[DD-RSH-CAM] monoclinic Al₇BN₈ (Cm), Ag dopant on an Al site (Ag_Al), ordered-alloy cell, site 4b, N coordination number 4, mean interatomic distance to these N atoms 1.90 Å: nearest-neighbor Ag-N distance (charge state -1) = 2.13 Å, displacement of Ag from the lattice site in charge state -1 = 0.24 Å, nearest-neighbor Ag-N distance (charge state -2) = 2.20 Å, displacement of Ag from the lattice site in charge state -2 = 0.21 Å, nearest-neighbor Ag-N distance (charge state -4) = 2.19 Å, displacement of Ag from the lattice site in charge state -4 = 0.25 Å